Q: What does ωB97X-D3(BJ) give for the gas-phase abstraction Ir(EtCp)(cod) + CH3 → Ir(cyclo[C(CHCH3)CHCHCHCH])(cod) + CH4 (cod: 1,5-cyclooctadiene)?
A: The Hirshfeld charge q(Ir) in the first product is 0.19 e, the interatomic distance R(C-H) of the newly created bond in the second product is 1.10 angstrom, the second-product Mayer bond order for the newly created C–H bond is 1.00 and the Hirshfeld charge on C in the second product is -0.17 e.

Task: estimate the ωB97X-D3(BJ) result for the formation of IrF₅ and HF from IrF₆ and a free H atom via gas-phase abstraction (remark: a ground state's spin is unsure).
Answer: Hirshfeld charge q(Ir) in the first product 0.84 e

Q: What does ωB97X-D3(BJ) give for the gas-phase abstraction Ir(MeCp)(cod) + H → Ir(cyclo[C(CH2)CHCHCHCH])(cod) + H2 (cod: 1,5-cyclooctadiene)?
A: The Hirshfeld charge q(Ir) in the first product is 0.20 e, the d(H–H) of the new bond in the second product is 0.76 angstrom and the Mayer bond order of the new H-H bond in the second product is 1.00.

Q: What does ωB97X-D3(BJ) give for the gas-phase abstraction Ir(EtCp)(cod) + H → Ir(cyclo[C(CHCH3)CHCHCHCH])(cod) + H2 (cod: 1,5-cyclooctadiene)?
A: The Hirshfeld charge q(Ir) in the first product is 0.19 e, the d(H–H) of the new bond in the second product is 0.76 angstrom and the Mayer bond order of the new H-H bond in the second product is 1.00.